r²SCAN+rVV10 predicts that aluminum (100) surface, bare before adsorption, with 9.4 × 10¹⁴ N atoms/cm² adsorbed (1.27 nm² supercell) (remark: a rebuilt layer, which a real surface needn't reach; from a provisional projection) has an avg. ICOHP (Al–Al back bonds, intact), before modification, surface Al binding 1 added N of -1.76 eV and an average back-bond ICOHP to Al after surface modification (unbroken bonds, surface Al with 1 added N) of -1.56 eV.
RPBE predicts that B/Cu(110) (single adatom) (remark: not checked against measurements; the adatom is metastable, as it's lower once it enters or rearranges the surface) has an energy change on adsorbing an isolated atom on the surface (negative if bound) of -4.717 eV.
harmonic transition-state theory on optB88-vdW//rev-vdW-DF2 gives CFCCHC(CF2)O* → CF2CCHCCF* + O*, Al/Cu-terminated θ-CuAl2(101) (remark: the same calculation in rev-vdW-DF2 missed its lab check on barriers) a lg(k_rev/s⁻¹) at 300 °C, site-normalised, unit coverages of -3.7.
r²SCAN gives an O atom (bonded to 2 In and 2 Zn; 3.09 Å from the defect) at an O vacancy holding one H (charge -1; as H on metal; the missing O was bonded to 1 In and 2 Zn; nearest metals Zn at 1.7 Å, In at 1.9 Å, Zn at 2.0 Å, Zn at 3.1 Å and Zn at 3.4 Å) in In-Zn-O in the amorphous phase (In:Zn at. ratio 1:1) (remark: not checked against measurements; a learned potential made the glass; it may ionize in a larger cell; metals trap two of the electrons, and in HSE06 such forms are almost never as stable as charge +1; without the cell's charged background, about 0.2 eV higher per unit of positive charge; with the core hole its sign may differ) an initial-state O 1s binding energy relative to the average for oxygen in the defect-free film of 0.21 eV and an initial-state ΔBE(O 1s) vs. the same atom without the defect of 0.04 eV.
RPBE on r²SCAN geometries predicts that Re substituting for Ta (Re_Ta) in hexagonal TaB2 (tantalum diboride) in No. 191 (remark: not checked against measurements) has a solution energy of Re relative to bulk Re and bulk Ta of 2.51 eV.
HSE06 on r²SCAN+rVV10 geometries predicts that Fe-substituted wurtzite AlN (8.33% cation-site substitution) (zero stress, one Al44Fe4N48 SQS supercell, best unconstrained minimum-energy path found for switching 48 f.u.) (remark: not checked against measurements) has a polarisation switching barrier of 87.6 meV per formula unit.
rev-vdW-DF2 predicts that (CH3)3CN ligand loss, Mo((CH3)3CN)2(N(CH3)2)2* → Mo((CH3)3CN)(N(CH3)2)2* + (CH3)3CN*, on the (110) surface of molybdenum carrying 4.6 preadsorbed CO per nm² (supercell area of 1.75 nm²) (remark: this method missed its lab check on clean surfaces' barriers; any barrier to entering the layer is left out) has an energy of the activated complex relative to the reactant in the gas phase of -4.01 eV.
HISS gives As on O's site in monoclinic ZrO2 in P21/c (on the O site with 3 Zr neighbours at a mean 2.09 Å, net spin 1 μB at charge +6 and 0 μB at charge +5, in a metastable form at charge +5) (remark: it has rearranged away from the named sites; one charge is never the lowest (negative U); an unsure charge correction; the host also self-traps holes; such barriers missed their lab check, and real ones can be far lower) a classical activation energy for hole capture at charge +5, from the CC diagram of 0.00 eV and a ΔEb for h⁺ capture (Marcus), initial charge state +5 of 0.00 eV.
HSE06 predicts that Cd substituting for Ti (Cd_Ti) in tetragonal strontium titanate (total magnetic moment 1 μB for q = +1 and 0 μB for q = 0, metastable configuration at q = 0) (remark: depends on the cell's size; may include a distortion of the host itself; from an extrapolated curve; such values missed their lab check) has an E_rel (q = +1, from the q = 0 geometry) of 1.31 eV and a Huang-Rhys parameter for charge state +1, from the relaxed geometry of charge state 0 of 36.
r²SCAN predicts that Ni at the (11-23)[1-100] symmetric tilt grain boundary in hcp Ru (one solute atom per 0.83 nm²) (remark: only its sign was checked against measurements; the host has moments that may be an artifact) has a Rice-Wang strengthening energy per solute atom (positive = strengthening, negative = embrittling), solute left at its as-cleaved site of -0.42 eV and a segregation-induced change in ideal work of fracture per unit area, solute staying at its as-cleaved site of -0.08 J m-2.
DD-PBE0 on HSE06 geometries gives La on Hf's site next to La on Hf's site in monoclinic HfO2 in P21/c (charge -1, spin 1/2, about C1 symmetry, nucleus: Hf with 7 O at 2.05 to 2.24 Å, 2.15 Å from the atom with the most spin) (remark: this charge is never the stable one; the isotropic part lacks core polarization) a ¹⁷⁷Hf isotropic hyperfine parameter a_iso of -18.0 MHz and a ¹⁷⁷Hf dipolar HFC A_dip (A∥ = A_iso + 2A_dip) of -0.64 MHz.
rev-vdW-DF2 predicts that the Langmuir–Hinshelwood step WO2Cl2* + AlH2* → AlH2Cl* + WO2Cl* on W(110) (remark: an earlier saddle may be higher) has a stretched W-Cl bond length in the TS geometry (bond breaking) of 3.82 Å, a Cl-Al bond length in the transition state (forming bond) of 2.48 Å, a ν_imag of the transition state (magnitude, slab frozen) of 72 cm-1, a Bader charge on the adsorbate in the transition state (net) of -1.38 e and a zero-point energy correction to the forward activation energy of 0.01 eV.